DFT results

With PW91, we obtain for the (11-20) face of PtCu intermetallic [P-6m2] (6.8 Å film) a vacuum work function of 4.6 eV. Calculations on the (100) face of titanium niobium oxide TiNbO4 [I-4m2] (5.9 Å film) with BLYP yield a vacuum work function of 3.2 eV. With r2SCAN meta-GGA, we obtain for the (010) face of zirconium platinum silicide ZrPtSi2 [Pmc21] (6.9 Å film) a vacuum work function of 3.0 eV. With DFT-LDA, we obtain for the (001) surface of GaAl2 [I4/mmm] (5.9 Å film) a vacuum work function of 4.3 eV. With DFT (PBEsol), we obtain for the (10-10) face of dhcp Pd (9.5 Å film) a vacuum work function of 5.3 eV. As measured, Pd (fcc (A1), Fm-3m) has a work function of 4.99 eV. With WC, we obtain for a film with its surfaces parallel to the (11-20) planes of Ta2BP (about 8 Å thick (on the ordered crystal's own axes)) a vacuum work function of 4.5 eV. Calculations on the (111) face of L12 ScAl3 (9.4 Å film) with DFT-LDA yield a vacuum work function of 4.5 eV. With HSE06 hybrid DFT, we obtain for As substituting for Se (site 1 of 4) in a sheet of Sn2GeS2Se4 (25% As) (remark: doubtful) a vacuum work function of 4.3 eV. With DFT-LDA, we obtain for the (010) face of TaNbAsP [Imm2] (10.3 Å film) a vacuum work function of 4.9 eV. Calculations on the (010) surface of MoSi2C3 [Imm2] (4.8 Å film) with r2SCAN meta-GGA yield a vacuum work function of 5.4 eV. Calculations on the (010) face of TiTaNbMo3 intermetallic [Cmm2] (9.1 Å film) with DFT (PBE) yield a vacuum work function of 4.2 eV. Calculations on the (100) face of D023 ZrAl3 (6.0 Å film) with DFT (PBEsol) yield a vacuum work function of 4.3 eV. In experiments on ZrAl3 (phase not stated), the work function is 3.31 eV (1400 K, approximate). Calculations on the (100) face of rutile CrO2 [P42/mnm] (6.6 Å film) with DFT (PBEsol) yield a vacuum work function of 6.0 eV. Calculations on a film with its surfaces parallel to the (110) planes of Zr2PtCu intermetallic (about 9 Å thick, with Ag for the outermost Cu) with DFT (PBEsol) yield a vacuum work function of 3.8 eV. With DFT (PBEsol), we obtain for a (001) film of AuCuFe2Bi2 (about 8 Å thick, with Sb for the outermost Bi) a vacuum work function of 4.2 eV. With DFT (PBE), we obtain for a film with its surfaces parallel to the (001) planes of cadmium oxide CdO (about 12 Å thick, with Fe for the outermost Cd) a vacuum work function of 4.0 eV. With RPBE, we obtain for a sheet of VOCl [Pmmn] (2 layers) a vacuum work function of 5.1 eV. With r2SCAN meta-GGA, we obtain for the (010) face of Ti2CN [Pmmn] (4.2 Å film) a vacuum work function of 3.0 eV. Calculations on a film with its surfaces parallel to the (311) planes of gold germanide AuGe2 (about 8 Å thick, with Sn for the outermost Ge) with DFT (PBEsol) yield a vacuum work function of 4.4 eV. With DFT (PBEsol), we obtain for the (11-20) face of niobium carbide Nb4C3 [R-3m] (4.7 Å film) a vacuum work function of 3.8 eV. Calculations on the (11-20) surface of HfSn [R-3m] (11.2 Å film) with DFT (PBEsol) yield a vacuum work function of 3.6 eV. Calculations on the (010) surface of Hf2CN [Pmmn] (6.8 Å film) with DFT (PBEsol) yield a vacuum work function of 2.9 eV. With DFT-LDA, we obtain for a film with its surfaces parallel to the (110) planes of Mo (about 9 Å thick, with Ti for the outermost Mo) a vacuum work function of 4.8 eV. With DFT (PBEsol), we obtain for the (110) surface of tetragonal WSi2 [I4/mmm] (4.6 Å film) a vacuum work function of 4.5 eV. In experiments on WSi2 (I4/mmm), the work function is 4.7 eV (300 K).